DFT results

crystal; space group; theory; formation energy [eV per atom]; measured
sulvanite Cu3NbTe4; -; r²SCAN; -0.36; -
Ag2 Cd1 Sn1 Te4; I-42m, #121; HSE06+D3; -0.21; -
Hf1 N6 Zr5; C2/m, #12; r²SCAN; -1.94; -
Cu1 In1 Ti1; Cmcm, #63; r²SCAN; -0.17; -
In5P3S3; Pmm2; r²SCAN+rVV10; -0.50; -
TmCoGe2; Cmcm; r²SCAN; -0.58; -
Ag3 Li1 Pd2; Cmmm, #65; r²SCAN+rVV10; -0.15; -
Ba1 Na1 P1; P-62m, #189; HSE; -0.90; -
Rh1 Si1 V6; Pm-3, #200; r²SCAN; -0.41; -
LuMoO4; P2/c; r²SCAN0; -2.91; -
Y2AlSi2; Immm; r²SCAN; -0.77; -
O3 Sc1 V1; Ibca, #73; r²SCAN+U; -3.22; -
C6 Cr23; Fm-3m, #225; r²SCAN; 0.09; formation enthalpy = -328.4 kJ/mol, or -0.1174 eV/atom (cubic, 298 K)
Ba1 N4 Sr2 U1; Fmm2, #42; r²SCAN; -1.21; -
LiMnCl3; C2/m; r²SCAN+U+rVV10; -1.79; -
Ag1 Nd3 S7 Si1; P6_3, #173; r²SCAN; -1.77; -